Computed values

bare InP (110) substrate, F atom (bonded to In of the surface) of the adsorbed product of the step WF6 → WF5* + F*, at a coverage of 0.68/nm² by PBEsol ΔSCF on r²SCAN+rVV10 geometries (remark: its lab check passed, but had no case like this; the product may have lower forms) -> BE(F 1s) relative to E_vac of the surface prior to adsorption (single-line experimental calibration) 687.47 eV
the reaction Ir(acac)3* → Ir(acac)2* + acac* on Ir(211) precovered with 1.1 acac per nm², 1.82 nm² cell, acac: acetylacetonate by harmonic transition-state theory on RPBE//rev-vdW-DF2 (remark: DFT didn't follow the whole path; may be too fast, as any rise to the separated fragments isn't counted; the reactant is unbound in this method, so this means little) -> lg(k_fwd/s⁻¹) at 200 °C -0.2, lg(k_fwd/s⁻¹) at 300 °C 2.1, lg(k_fwd/s⁻¹) at 400 °C 3.8
amorphous Ga-Zn oxide (Ga:Zn = 2:1), O atom (bonded to 1 Ga and 2 Zn at 1.82 to 1.91 Å) (the higher in coupling of 2 such), defect-free, quenched sample 4 by LAK on r²SCAN geometries (remark: such values missed their lab check; a learned potential made the glass) -> nuclear quadrupole coupling constant C_Q of ¹⁷O 5.36 MHz
alpha-quartz SiO2 (space group P3221), Hf on Si's site next to Zr on Si's site, charge -1, spin 1/2, about C1 symmetry, nucleus: Zr with 4 O at 1.97 to 2.00 Å, part of the defect and with the most spin by hybrid DFT (HSE06) (remark: hardly checked against measurements for such a metal; a lower, rearranged state exists; much of the isotropic part may be the PAW potential's error; the isotropic part is numerically unsure by about 3 MHz; the orbital term is left out, and may be large; the isotropic part lacks core polarization) -> ⁹¹Zr Fermi contact term A_iso -218 MHz
first intermediate in the aqueous cleavage of the Si-O bond of SiF-O at a corner of the prism Si6O9, on the edge between its two triangles, whose other corners bear H (a cluster model of SiO2) by water, 3 further explicit waters, in pure water, associative path; at this point: adduct by B3LYP-D4/C-PCM -> Si-O bond distance (bond to the leaving group) 1.659 Å
PH3 adsorbed on hydroxylated monoclinic ZrO2(-111), with 2.3 terminal OH, 2.3 bridging OH and 2.3 H2O per nm², coverage 0.75 per nm², intact by RPBE-D3//r²SCAN+rVV10 (remark: not checked against measurements) -> adsorption energy E_ads (negative = exothermic) -0.54 eV
bare Ru(0001), band of the antisymmetric C-H stretch of CH3 bonded to C (6 modes per cell) at the reacting site after the step Cu(acac)2 → Cu(acac)* + acac*, 1.0 nm² cell by r²SCAN+rVV10 (remark: such values missed their lab check in r2SCAN+rVV10; the product may have lower forms) -> intensity-weighted average harmonic wavenumber 3077 cm-1, Morse estimate of the anharmonic vibrational wave number 2935 cm-1, harmonic wavenumber ν̃ of the deuterated analogue (D instead of H) 2276 cm-1
amorphous Ga-Zn oxide (Ga:Zn = 1:1), O atom (bonded to 2 Ga and 1 Zn; 3.31 Å from the defect) at interstitial H (charge -1; as a hydroxyl; nearest metals Zn at 2.4 Å, Zn at 2.5 Å, Ga at 2.6 Å, Ga at 2.8 Å and Zn at 3.0 Å) by LAK on r²SCAN geometries (remark: such values missed their lab check; a learned potential made the glass; metals trap two of the electrons; includes a lasting rearrangement of the glass) -> nuclear quadrupole coupling constant C_Q of ¹⁷O 4.56 MHz
bare amorphous Al2O3, Si atom (in C3H9Si; bonded to 3 C, and to O of the surface) of reacted SiMe3Cl (split into C3H9Si (on O) and Cl (on Al)), coverage 0.90 per nm² by HSE06 ΔSCF on r²SCAN+rVV10 geometries (remark: its lab check passed, but had no case like this; one small patch, and a learned potential made the glass; other products may be lower) -> BE(Si 2p3/2) relative to E_vac of the surface prior to adsorption (single-line experimental calibration) 106.68 eV
clean Si0.5Ge0.5(001) (2 × 1), band of the Si-Si stretch of SiH2 bonded to two Si (mixed with the Si-Si stretch of SiH3 bonded to Si; one mode per cell) at the reacting site after the step Si2H6(g) → Si2H5* + H* (at the two atoms of one dimer (bare Si and bare Si)), 2.5 nm² surface cell by r²SCAN+rVV10 (remark: not checked against measurements; the product may have lower forms) -> surface-normal component of the infrared intensity per cell 0.2 km/mol
CaF2 (space group #225), O hopping between interstitial positions, path: the lowest for long-range travel, charge 0 by DFT (r2SCAN) (remark: a rival form or path lies close; not checked against measurements) -> migration volume (positive if pressure raises the barrier) 6.3 Å³, lowest slope of migration energy vs. tensile biaxial strain in the (001) plane among hop orientations -62 meV/%, highest slope of migration energy vs. tensile biaxial strain in the (001) plane among hop orientations -26 meV/%, minimum strain derivative of the migration barrier over orientations, uniaxial stress along [110] (tensile strain positive) -35 meV/%, max. dE_m/dε over orientations (uniaxial stress ∥ [110], tensile ε > 0) 21 meV/%
gaseous RuI2(CO), name: carbonyldiiodoruthenium by G0W0@ωB97X-D3(BJ)//ωB97X-D3(BJ) (remark: not checked against measurements) -> electron binding energy of occupied level 1, numbered downward from the highest with degenerate levels taken together 8.7 eV, electron binding energy of occupied level 2, numbered downward from the highest with degenerate levels taken together 9.1 eV, electron binding energy of occupied level 3, numbered downward from the highest with degenerate levels taken together 9.6 eV, electron binding energy of occupied level 4, numbered downward from the highest with degenerate levels taken together 10.1 eV, electron binding energy of occupied level 5, numbered downward from the highest with degenerate levels taken together 10.3 eV, electron binding energy of occupied level 6, numbered downward from the highest with degenerate levels taken together 10.3 eV
In-Ga-O in the amorphous phase (In:Ga at. ratio 1:2), O atom (bonded to 1 In and 2 Ga; 1.95 Å from the defect) at interstitial H (charge -1; as a hydroxyl; nearest metals Ga at 2.5 Å, In at 2.7 Å, Ga at 2.8 Å, Ga at 3.0 Å and In at 3.1 Å) by LAK on r²SCAN geometries (remark: such values missed their lab check; a learned potential made the glass; metals trap two of the electrons, and in HSE06 such forms are almost never as stable as charge +1) -> nuclear quadrupole coupling constant C_Q of ¹⁷O 4.52 MHz
Ga-Zn-O in the amorphous phase (Ga:Zn at. ratio 1:2), O atom (bonded to 4 Zn; 2.97 Å from the defect) at interstitial H (charge -1; as H on metal; nearest metals Zn at 1.7 Å, Zn at 1.8 Å, Zn at 1.9 Å, Zn at 2.6 Å and Zn at 3.3 Å) by LAK on r²SCAN geometries (remark: such values missed their lab check; a learned potential made the glass; usually not the lowest form at this charge) -> nuclear quadrupole coupling constant C_Q of ¹⁷O 3.56 MHz
reaction Rh(CH2CHCHCH2)(Cp)* + O* → Rh(cyclo[CCHCHCHCH])(CH2CHCHCH2)* + OH* on Rh(211) precovered with 7.9 O per nm², supercell area of 1.78 nm² by RPBE//rev-vdW-DF2 (remark: the barrier may be too high, as the path starts above the reactants' lowest state; the surface itself rearranges; the layer rearranges into a higher form than its reference, and a lower one may exist; the clean surface's cell may differ in width; it binds differently on the clean surface) -> ΔETS relative to the clean surface (gas-phase reference for both) 3.22 eV
Ta2C (space group #164), F bound to the C vacancy, F coordinated by 6 Ta by DFT (r2SCAN) -> closest F-Ta contact 2.34 Å, d(F–V_C) with the vacancy at the nearest ideal C site 0.00 Å
In-Ga-O in the amorphous phase (In:Ga at. ratio 2:1), O atom (neighbours Ga at 1.81 Å (which has 4 O), Ga at 2.00 Å (5 O), In at 2.19 Å (6 O)), defect-free, melt-quenched sample 1, broadened by 1 eV, energy scale aligned to the experimental peak of ZnO by LAK with a full core hole on r²SCAN geometries (remark: such values missed their lab check; a learned potential made the glass) -> O K-edge absorption threshold (taken at a cross-section of 0.25 Mb) 532.28 eV, centroid energy of the O K-edge absorption spectrum between 528 and 548 eV 538.43 eV, E_peak (O K-edge XAS, peak 1 of 2) 534.5 eV, energy of the 2nd of 2 maxima in the oxygen K-edge X-ray absorption spectrum 540.1 eV
zinc-blende GaAs (space group #216), complex formed by a substitutional Te impurity at the As site and an As-on-Ga antisite (Te_As–As_Ga), charge 0, spin 1/2, about C3v symmetry, nucleus: Ga with 4 As at 2.45 to 2.46 Å, 8.11 Å from the atom with the most spin, mean of 6 alike by hybrid DFT (HSE06) (remark: the isotropic part lacks core polarization) -> gallium-69 contact hyperfine constant 51.3 MHz, b(⁶⁹Ga) (axial hf term, A∥ = a + 2b) 1.03 MHz
TiSi2 (space group Cmcm), Ca on Si's site, the lowest of the inequivalent sites, rich limits set by the pure elements or spontaneous vacancies, ignoring other compounds by DFT (r2SCAN) (remark: not checked against measurements) -> solution energy of Ca under Ti-rich conditions, relative to bulk Ca 1.98 eV, solution energy of Ca under Si-rich conditions, relative to bulk Ca 2.68 eV
the gas-phase oxidative addition Pt(CH2CHCH2)2 + GeH4 → PtH(CH2CHCH2)2(GeH3) by r²SCAN-D4//ωB97X-D3(BJ) (remark: the same calculation in ωB97M-V missed its lab check on transition metals' reaction enthalpies) -> heat of reaction ΔH at 298 K -22.2 kJ mol⁻¹
the reaction SiH3N(CH3)2* → N(CH3)2* + SiH3* on Si-terminated MnP-type RhSi(011) (axes b < a < c) precovered with 7.6 Cl per nm², 1.58 nm² cell by harmonic transition-state theory on RPBE//rev-vdW-DF2 (remark: the layer rearranges into a higher form than its reference, and a lower one may exist; may be too fast, as any rise to the separated fragments isn't counted; the reactant is unbound in this method, so this means little) -> lg(k_fwd/s⁻¹) at 200 °C 7.9, lg(k_fwd/s⁻¹) at 300 °C 8.7, lg(k_fwd/s⁻¹) at 400 °C 9.4
Si(100)-(2×1), with one OH and one H on each dimer, and every OH on the same side of the row, etch step (*Si)2(*SiH)Si(OH) + HF(g) + HF(g) → (*Si)2(*SiH)SiF + HF(g) + H2O(g) (HF replacing OH, with a second HF as the proton's relay), 1.18 nm² cell by rev-vdW-DF2//r²SCAN+rVV10 (remark: not checked against measurements; the surface is metastable, as it has a lower form) -> coadsorption energy of the two molecules before reaction (negative = bound) -1.41 eV
fluorinated m-ZrO2(-111), F areal density 18.0 × 10¹⁴ cm⁻², reaction Zr* + 4 F* + iPrOH(g) → Zr vacancy + ZrF3(OiPr)(g) + HF(g) at a top Zr atom (originally bonded to 6 F; already out on the surface, 6.4 Å from its lattice site), reconstructed surface, 1.33 nm² cell by RPBE//r²SCAN+rVV10 (remark: r2SCAN+rVV10 missed its lab check on which materials etch; the surface has many rebuilt forms, and lower ones may exist; the surface is metastable, as it has a lower form) -> overall reaction energy per removed atom 1.31 eV
interstitial Rh atom in a-SiOₓ (x = 1.5), q = -1 e, Fermi level in mid-gap, arithmetic mean over the global-minimum sites of the cells by DD-PBE0 on r²SCAN geometries (remark: not checked against measurements; the glass is a bond-switching model) -> formation energy with μ_Rh set to the energy of an isolated Rh atom -2.30 eV
In-Ga-O in the amorphous phase (In:Ga at. ratio 1:5), O atom (bonded to 3 Ga; 2.95 Å from the defect) at an O vacancy with two H 4.2 and 7.2 Å away (charge +2; as one H on metal and a hydroxyl; the missing O was bonded to 3 Ga; the metals nearest to the vacant site are Ga at 1.9 Å, Ga at 2.2 Å, Ga at 2.3 Å, Ga at 3.0 Å and Ga at 3.0 Å) by HSE06 on r²SCAN geometries (remark: such values missed their lab check; a learned potential made the glass) -> nuclear quadrupole coupling constant C_Q of ¹⁷O 7.29 MHz
layered hexagonal AlN co-doped with 16.7 cat% Ca and 16.7 cat% Zr, held flat, in-plane lattice fixed to that of wurtzite (0001) at -2% biaxial strain, one Al32Ca8Zr8N48 special quasirandom structure by r²SCAN+rVV10 (remark: not checked against measurements) -> energy referenced to the wurtzite film 426.4 meV per formula unit
β-PbF2(111) slab, reaction Pb(NMe2)2* → Pb vacancy + Pb(NMe2)2(g) at a top Pb atom (originally bonded to 7 F), 1.35 nm² supercell by r²SCAN+rVV10 (remark: not checked against measurements; may include a rearrangement of the surface; the vacancy's form may be peculiar to r2SCAN+rVV10) -> energy to desorb the etch product 1.84 eV
bare Co(0001), surface Co atom (bonded to 9 Co, and to Cl of the adsorbate; 0.1 Å above the adsorbate-free surface's top heavy atom; one of 4 alike) beside intact adsorbed ZrCl4, coverage 1.19 per nm² by r²SCAN ΔSCF on r²SCAN+rVV10 geometries (remark: its lab check passed, but had no case like this; about the mean of a spin-split line) -> binding energy offset of the cobalt 2p3/2 photoemission peak from the substrate's own peak -0.18 eV, initial-state contribution to the Co 2p3/2 core-level shift relative to the substrate peak -0.18 eV, Co 2p3/2 core-level shift from the substrate line (final-state part only) 0.00 eV
bimolecular gas-phase abstraction step F + Ta(CH3)3Cl2 → Ta(CH2)(CH3)2Cl2 + HF by PW6B95-D3(BJ)//ωB97X-D3(BJ) (remark: the same calculation in ωB97M-V missed its lab check on transition metals' reaction enthalpies) -> heat of reaction ΔH at 298 K -157.2 kJ mol⁻¹
tetragonal (P4mm) PbTiO3(001) sandwiched between short-circuited Au(001) electrodes, 16-cation-plane film, TiO2-terminated at the bottom and PbO-terminated at the top, Au (fcc) strained to the film in-plane lattice, sharp interfaces, single domain, polarization up toward the top electrode, plane numbering starting at the interface the polarization points away from by r²SCAN+rVV10 (remark: not checked against measurements; the electrode is strained by up to 5.7%) -> LDOS at EF (cation plane 7) 5.3e-06 per eV per cation, LDOS at EF (cation plane 8) 4.3e-06 per eV per cation, LDOS at EF (cation plane 9) 2.1e-06 per eV per cation, LDOS at EF (cation plane 10) 3.5e-05 per eV per cation, LDOS at EF (cation plane 11) 5e-05 per eV per cation, LDOS at EF (cation plane 12) 0.00036 per eV per cation
amorphous Hf2Si2O5N2, reaction Si-N + HCl → Si-Cl + H-N of one molecule with one Si-N bond, at one 1.7 Å bond picked for a low transition state, with the attacked Si bonded to 3 O and 1 N, and the leaving N to 2 Si and 2 Hf at angles of 88°, 121° and 142° to the bond, before the molecule comes by r²SCAN+rVV10 (remark: a learned potential made the glass) -> partial charge of the attacked silicon from Bader analysis 3.22 e, Bader charge of the leaving nitrogen -2.18 e
ZrSiO4 (space group I41/amd), Be on Zr's site, in the growth that favours it most, with chemical potentials relative to the elements of -4.91 eV for Be and -9.29 eV for Zr by r²SCAN with HSE06 band edges + a polaron self-interaction correction (remark: not checked against measurements) -> formation energy E_f of the defect with charge -1 for a Fermi level at the top of the valence band 7.37 eV